[PBEsol] ZnInSn(110) [F-43m], 13.9 Å thick film: work function Φ = 4.19 eV
[PBEsol] InMnGaF6 [P312], neutral Li interstitial (Li_i), 27-atom cell, chemical potentials of the pure elements: formation energy E_f = -0.66 eV
[MS0] BaPtPdIn2(100) [P4/nmm], 4.7 Å thick film (remark: doubtful: it includes the strain energy of another functional's geometry): surface formation energy = 0.70 J/m2
[LDA] CuInAl [Ima2], Zn-on-Al substitution (ZnAl), 25% Zn-doped: electronic DOS in a window of about ±0.4 eV centered on the Fermi energy = 0.329 states/eV per atom
[r2SCAN+D3(BJ)-ATM] HfZrSn2S8(100) [I-4m2], 12.5 Å thick film: calculated Eg^dir = 0.897 eV
[HSE06] Ru2Ir2CuAl3(11-20) [R-3m], 4.2 Å thick film: calculated bandgap = 0.00 eV
[r2SCAN] PdPbF6 [R-3m], neutral Pb monovacancy (VPb), 32-atom supercell: calculated largest spacing between adjacent energy levels near the Fermi level = 1.931 eV, calculated occupied-unoccupied gap = 0.000 eV
[HSE06] ScNi, (110) film, about 9 Å thick, with Cu for the outermost Ni: calculated bandgap = 0.00 eV
[SCAN+rVV10] silver zinc phosphate(100) [I-4], 5.1 Å thick film: electron affinity = 4.47 eV
[r2SCAN] manganese hexafluorotitanate [Fm-3m], neutral Mn monovacancy (VMn), 32-atom cell, chemical potentials of the pure elements: formation energy E_f = 7.15 eV
[PBEsol] SrCoAsO6 [P312]: bulk modulus B = 116 GPa
[HSE06] LaAlGe2, (001) film, about 7 Å thick (on the ordered crystal's own axes): calculated bandgap = 0.00 eV
[MACE-MPA-0 (machine-learned potential)] Ir2Ni12CuAg [Cmmm]: volume per atom = 11.9 A^3/atom
[r2SCAN+D3(BJ)] Ag4SiSe4 [Cm]: effective mass of electrons = 0.24 m_e
[PBEsol+D3(BJ)] Ga7PAs2Sb4 [Imm2], neutral Sb vacancy (site 1 of 4), 28-atom cell: calculated occupied-unoccupied gap = 0.000 eV
[r2SCAN] TiW6 [R-3m], neutral W monovacancy (VW) (next to 3 Ti and 11 W), 28-atom cell, Ti-rich growth conditions: formation energy E_f = 4.95 eV
[r2SCAN] SrAgIn2 [Cmcm], neutral In monovacancy (VIn), 32-atom cell, chemical potentials of the pure elements: formation energy E_f = 1.20 eV
[SG4] AgAu3In8 [P422]: volume per atom = 21.6 A^3/atom
[HSE06] Fr2MgH4 [I4/mmm], neutral native H interstitial (H_i), 35-atom supercell (remark: doubtful: differences from other cells or methods may come from unequal k-meshes, smearings or other settings): maximum atom-resolved spin moment = 0.784 Bohr magnetons
[HSE06] Pt4Pd3Al [C2/m]: electronic DOS in a window of about ±0.4 eV centered on the Fermi energy = 0.707 states/eV per atom
[r2SCAN] LiAcSbH [P3m1], neutral native Ac interstitial (Ac_i), 32-atom cell, chemical potentials of the pure elements: formation energy E_f = 6.67 eV
[PBEsol+DMFT] Fe5Pb [P2/m]: highest long-lived on-site d-electron moment in the paramagnetic (PM) phase = 2.336 Bohr magnetons, maximum short-time (τ = 0) d-shell moment = 2.597 Bohr magnetons
[LDA (VWN)] Sr2Ag2Ge [C2/c]: electronic DOS in a window of about ±0.2 eV centered on the Fermi energy = 0.256 states/eV per atom
[MACE-MPA-0 (machine-learned potential)] Zn3Si2GeP6 [C2]: bulk modulus B = 82 GPa
[PBEsol] Ta6Fe7 [R-3m], (10-11) surface, 8.2 Å film: total magnetic moment per atom = 0.74 Bohr magnetons per atom
[HSEsol] MgHgZn2S4(11-20) [R3m], 7.8 Å thick film: electron affinity = 3.69 eV
[v2-sregTM] BaSrVO4 [Cmcm]: calculated bandgap = 0.00 eV
[PBEsol] SmOF [Pnma], (001) surface, 10.2 Å film: work function Φ = 4.49 eV
[PBEsol] Al2Ga4AsP5 [P1]: calculated bandgap = 1.44 eV
[MACE-MPA-0 (machine-learned potential)] MoPdRh7 [Imm2]: aggregate shear-wave velocity VS = 3.275 km/s, Debye temperature derived from elastic moduli = 445.9 K
[PET-MAD-S 1.6 (machine-learned potential)] CaIr2GaSi(100) [P4/nmm], 6.2 Å thick film: surface formation energy = 1.53 J/m2
[HSE06+SOC] KCoCl3 [P6_3/mmc]: maximum atom-resolved spin moment = 2.672 Bohr magnetons, maximum absolute local orbital moment = 0.187 Bohr magnetons